Within PET-OMat-S (machine-learned potential), a (100) slab of tetragonal UCuBi$_{2}$ (P4/nmm) (4.5 Å film) (remark: not the ground state) is found to have a surface energy of 0.51 J m⁻².
A (010) slab of orthorhombic Ga$_{2}$Al$_{3}$PAs$_{4}$ (Imm2) (8.0 Å film) was studied in DFT (r2SCAN), where its surface energy equals 0.82 J m⁻².